GGA-PBEsol predicts that Ta2ZrC3 (I4/mmm, tetragonal) (at the lattice parameters of Hf2ZrC3) (remark: doubtful) has a Drude plasma energy (mean over directions) of 6.346 eV and a Drude plasma energy (along c) of 6.530 eV.
r²SCAN predicts that In3Ga2AlN6 (P3m1, trigonal) has a bulk modulus of 163 GPa.
PBE0@PBE predicts that Ge8SSe7 (Pm) (+3.6% shear strain between [010] and [100]) has a calculated smallest direct gap of 1.832 eV.
GGA-PBEsol gives Ti4Ir7Co (C2/m, monoclinic) (under an applied pressure of 2.5 GPa) a longest distance from Ir to its first shell of neighbours of 3.018 Å and a change in volume of -0.920 %.